Calculated properties

compound; space group; system; functional; remark; result
zinc-blende SiGe; -; F interstitial, an ordered alloy, charge 0, spin 1/2, about Cs symmetry, nucleus: Si with 4 Ge at 2.40 to 2.41 Å, 5.99 Å from the atom with the most spin, mean of 6 alike; DFT-HSE06; this charge is never the stable one; "integrated spin magnetization in the atom's Voronoi volume 0.008 electrons; s-orbital spin population in the atom's PAW sphere 0.001 electrons; p-projected spin magnetization within the atom's PAW sphere 0.001 electrons"
monoclinic ZrO2; P21/c, monoclinic; O vacancy, charge +1, spin 1/2, on the O site with 3 Zr at a mean 2.09 Å, about C1 symmetry, nucleus: Zr with 6 O at 2.04 to 2.26 Å, 3.47 Å from the atom with the most spin; r2SCAN on HSE06 geometries; -; integrated spin magnetization in the atom's Voronoi volume 0.200 electrons
β-Si3N4; -; Sb incorporated on the N sublattice, charge +1, spin 1/2, on the N site with 3 Si at a mean 1.74 Å, about Cs symmetry, nucleus: Si with 4 N at 1.72 to 1.74 Å, 4.17 Å from the atom with the most spin, mean of 2 alike; r2SCAN on HSE06 geometries; this charge is never the stable one; integrated spin magnetization in the atom's Voronoi volume 0.005 electrons
zinc-blende SiC; -; C interstitial, 3C polytype, charge +1, spin 1/2, about D2 symmetry, nucleus: C with 1 C at 1.31 Å and 2 Si at 1.83 Å, part of the defect and with the most spin, mean of 2 alike; r2SCAN on HSE06 geometries; -; integrated spin magnetization in the atom's Voronoi volume 0.358 electrons
quartz (SiO2); P3221, trigonal; F interstitial, charge 0, spin 1/2, about C1 symmetry, nucleus: Si with 4 O at 1.59 to 1.62 Å, 3.63 Å from the atom with the most spin; PBEsol on HSE06 geometries; -; integrated spin magnetization in the atom's Voronoi volume 0.008 electrons
diamond cubic Si; Fd-3m, cubic; Fe-Ga pair (Fe_i–Ga_Si), charge 0, spin 3/2, about C3v symmetry, nucleus: Si with 1 Ga at 2.33 Å and 3 Si at 2.34 Å, 4.82 Å from the atom with the most spin; r2SCAN on HSE06 geometries; -; integrated spin magnetization in the atom's Voronoi volume 0.019 electrons
hexagonal GaN; -; Ga-on-N antisite, charge +3, spin 1/2, about Cs symmetry, nucleus: Ga with 4 N at 1.92 to 1.96 Å, 4.63 Å from the atom with the most spin, mean of 2 alike; PBEsol on HSE06 geometries; this charge is never the stable one; integrated spin magnetization in the atom's Voronoi volume 0.009 electrons
monoclinic HfO2; P21/c, monoclinic; W incorporated on the Hf sublattice, charge +1, spin 1/2, about C1 symmetry, nucleus: Hf with 7 O at 2.04 to 2.23 Å, 3.42 Å from the atom with the most spin; PBEsol on HSE06 geometries; -; integrated spin magnetization in the atom's Voronoi volume 0.009 electrons
InGaZnO4; P2/m, monoclinic; O interstitial, Ga and Zn ordered in rows, charge +1, spin 1/2, about Cs symmetry, nucleus: O with 1 O at 1.31 Å, 1 Ga at 2.04 Å and 1 In at 2.31 Å, part of the defect and with the most spin; r2SCAN on HSE06 geometries; the state is in doubt; integrated spin magnetization in the atom's Voronoi volume 0.444 electrons
alpha-quartz GeO2; -; F incorporated on the O sublattice, charge 0, spin 1/2, about C1 symmetry, nucleus: F with 1 Ge at 1.74 Å, part of the defect, 2.49 Å from the atom with the most spin; DFT-HSE06; this charge is never the stable one; "integrated spin magnetization in the atom's Voronoi volume 0.101 electrons; s-orbital spin population in the atom's PAW sphere 0.007 electrons; p-projected spin magnetization within the atom's PAW sphere 0.046 electrons"
HfZrO4; Pc, monoclinic; Ti incorporated on the Hf sublattice, polar orthorhombic phase, Hf and Zr in alternate (001) planes, charge +2, spin 1, about C1 symmetry, nucleus: Ti with 7 O at 1.90 to 2.21 Å, part of the defect, 2.21 Å from the atom with the most spin; PBEsol on HSE06 geometries; a lower, rearranged state exists; integrated spin magnetization in the atom's Voronoi volume -0.041 electrons
monoclinic Ga2O3; -; Cr incorporated on the Ga sublattice, charge +1, spin 1, on the Ga site with 6 O at a mean 2.00 Å, about Cs symmetry, nucleus: Cr with 6 O at 1.85 to 2.02 Å, part of the defect and with the most spin; PBEsol on HSE06 geometries; -; integrated spin magnetization in the atom's Voronoi volume 1.940 electrons
cubic Y2O3; Ia-3; interstitial O, charge -1, spin 1/2, about C1 symmetry, nucleus: Y with 6 O at 2.24 to 2.30 Å, 4.21 Å from the atom with the most spin; PBEsol on HSE06 geometries; this charge is never the stable one; integrated spin magnetization in the atom's Voronoi volume 0.005 electrons
zinc-blende GaAs; F-43m; vacancy of Ga next to interstitial H, charge 0, spin 1, about Cs symmetry, nucleus: Ga with 4 As at 2.45 to 2.47 Å, 2.45 Å from the atom with the most spin, mean of 2 alike; r2SCAN on HSE06 geometries; the ground state is unsure; integrated spin magnetization in the atom's Voronoi volume 0.018 electrons
A-La2O3; -; O vacancy, charge -1, spin 1/2, on the O site with 6 La at a mean 2.73 Å, about C3v symmetry, nucleus: La with 7 O at 2.37 to 2.82 Å, with the most spin, mean of 3 alike; DD-PBE0 on HSE06 geometries; "this charge is never the stable one; the defect's images may have set the spin's place"; integrated spin magnetization in the atom's Voronoi volume 0.079 electrons
wurtzite ZnO; -; Mn incorporated on the Zn sublattice, charge +1, spin 2, about Cs symmetry, nucleus: Mn with 4 O at 1.88 to 1.94 Å, part of the defect and with the most spin; r2SCAN on HSE06 geometries; -; integrated spin magnetization in the atom's Voronoi volume 3.701 electrons